Simulation summary

[r2SCAN meta-GGA] Ga2O3 in the amorphous phase, O atom (bonded to 3 Ga; 2.95 Å from the defect) at an O vacancy holding two H (charge 0; as two H on metals; the missing O was bonded to 3 Ga; nearest metals Ga at 1.7 Å, Ga at 1.9 Å, Ga at 2.1 Å, Ga at 2.9 Å and Ga at 3.2 Å) (remark: not checked against measurements; a learned potential made the glass; with the core hole its sign may differ): initial-state ΔBE(O 1s) vs. the O mean in the defect-free film = 0.36 eV, initial-state ΔBE(O 1s) vs. the same atom without the defect = 0.24 eV
[DFT (PBEsol)] rutile TiO2 with 1 Mg for Ti and 1 O vacancy in 8 formula units, lowest arrangement found, (110) film at +2% biaxial strain, space group P1, the ideal rutile cell's axes a ≤ b (remark: the same calculation in r2SCAN+rVV10 missed its lab check; for one orientation of the dopants; the cell is polar, so this may be a frozen ferroelectric's response; r2SCAN+rVV10 missed a lab check of how strain shifts anatase's soft mode; undoped rutile TiO2 comes out much too soft): frequency of the soft mode polarized along a = 112 cm^-1, frequency of the soft mode polarized along b = 177 cm^-1, soft-mode frequency (E ∥ c) = 57 cm^-1, fractional soft-mode contribution to ε_ion along a = 0.13, soft-mode fraction of the ionic dielectric constant along b = 0.14, fractional soft-mode contribution to ε_ion along c = 0.84
[rev-vdW-DF2//r2SCAN+rVV10] clean Mo(110), reaction MoO2(acac)2 → C10H13MoO6* + H* (by C-H scission; MoO2(acac)2 = bis(acetylacetonato)dioxomolybdenum) at a full inhibitor layer of acetylacetone (enol) (bound by Hacac → C5H7O2* + ½ H2; 3.3 per nm²), 1.54 nm² cell (remark: not checked against measurements; an unconfirmed saddle): ETS relative to the separated reactants = 1.45 eV, surface reaction barrier starting from the adsorbed state = 2.22 eV, ETS(inhibited) − ETS(uninhibited), each at its best site = 7.28 eV
[HSE06 hybrid DFT] monoclinic HfO2 in P21/c, N on O's site next to interstitial H, charge -1, spin 1/2, on the O site with 3 Hf at a mean 2.08 Å, about C1 symmetry, nucleus: Hf with 7 O at 2.05 to 2.26 Å, 5.71 Å from the atom with the most spin (remark: hardly checked against measurements for such a metal; this charge is never the stable one; the orbital term is left out, and may be large; the isotropic part lacks core polarization): ¹⁷⁷Hf isotropic hyperfine parameter a_iso = 17.1 MHz, ¹⁷⁷Hf dipolar HFC A_dip (A∥ = A_iso + 2A_dip) = -0.43 MHz